## BiBr₆CsSr (P312), (11-20)-oriented surface, 3.8 Å slab
DFT (PBEsol) results
calculated E_g (direct): 2.492 eV